Calculated properties

r2SCAN+rVV10 gives ZrErSbO5 (Pbca, orthorhombic) (nonmagnetic calculation) a formation energy of -3.12 eV/atom. r2SCAN meta-GGA gives GaAlBN3 (P1) a formation energy of -1.17 eV/atom. r2SCAN meta-GGA gives CoAgSnGe<sub>2</sub> (Pmmn) (non-spin-polarized) a formation energy of 0.05 eV/atom. r2SCAN meta-GGA predicts that HfNbNi<sub>2</sub> (P4/mmm) has a formation energy of -0.18 eV/atom. HSE06 hybrid DFT gives SrB<sub>6</sub>O<sub>10</sub> (P2<sub>1</sub>) a formation energy of -2.59 eV/atom. In the lab, MnF3 (C2/c) shows a formation enthalpy of -1071 kJ/mol (298.15 K). r2SCAN meta-GGA gives MnF<sub>3</sub> (Pm-3m) a formation energy of -2.84 eV/atom. r2SCAN+rVV10 gives Pb<sub>2</sub>InGaTe<sub>5</sub> (I4/mmm) a formation energy of -0.28 eV/atom. r2SCAN meta-GGA predicts that Sr<sub>2</sub>Mg<sub>3</sub>O<sub>5</sub> (Pmmn) has a formation energy of -2.91 eV/atom. Experimentally, TiO2 (I41/amd) has a formation enthalpy of -939.7 kJ/mol (anatase, 298 K). r2SCAN+rVV10 gives anatase TiO<sub>2</sub> a formation energy of -3.37 eV/atom. r2SCAN+rVV10 predicts that ZnNb<sub>2</sub>Se<sub>4</sub> (Pnnm) (non-spin-polarized) has a formation energy of -0.91 eV/atom. r2SCAN+D4 predicts that C<sub>10</sub>N<sub>2</sub>SeF<sub>6</sub> (P2<sub>1</sub>) has a formation energy of -0.47 eV/atom. r2SCAN+U predicts that Sr<sub>2</sub>LaCoO<sub>5</sub> (P2<sub>1</sub>/m) has a formation energy of -2.67 eV/atom.